r2SCAN+D4 run on Mg-In-Ga compound MgIn₂Ga (space group I-4m2, #119) (remark: doubtful: it includes the strain energy of another functional's geometry) finished: formation energy = -0.03 eV atom⁻¹
HSE06 run on YLuO3 (space group R-3) finished: formation energy = -3.67 eV atom⁻¹
PBEsol run on Zr-Nb-Mo-Ir compound ZrNbMoIr (space group F-43m, #216) finished: formation energy = -0.44 eV atom⁻¹
r2SCAN run on N₅Nb₆O (space group I4/mmm, #139) finished: formation energy = -1.05 eV atom⁻¹